Simulation summary

At the r2SCAN+rVV10 level, AsK$_2$ (R$\bar{3}$m) shows a formation energy of -0.50 eV/atom.
At the r2SCAN+U+V (U and V by linear response) level, Br$_6$CrFe$_2$ (Pnnm) (element: Cr) shows a band gap by r2SCAN+U+V of 2.94 eV.